Within r2SCAN+U, triclinic CuMnO₃ (space group #2) is found to have a mean phonon frequency (Cu) of 199 cm-1, a mean phonon frequency (Mn) of 335 cm-1 and a mean phonon frequency (O) of 470 cm-1.
Within r2SCAN with spin–orbit coupling, monoclinic CdCu₂S₂SiTe₂ (space group #5) (remark: The undoped crystal's own electrons and holes change the coefficient by 10 μV/K or more up to 10¹⁸ per cm³ at 900 K, and the second set's often at heavier doping and lower temperature too. Those values hang on the gap, and on giving electrons and holes the same relaxation time. r2SCAN usually makes a gap too narrow. HSE06 gives these bands a gap of 1.55 eV) is found to have a undoped Seebeck coefficient (600 K) of -472 μV/K and a undoped Seebeck coefficient (900 K) of -351 μV/K.
Within r2SCAN+U, Mn2FeGaO6 (space group P1) (at 300 K) is found to have a frequency below which heat is carried (50%) of 85 cm-1 and a frequency below which heat is carried (90%) of 231 cm-1.
PtSeS (space group C2/m) was studied in r2SCAN+rVV10 (remark: without LO-TO splitting), where its highest zone-center phonon equals 337 cm-1.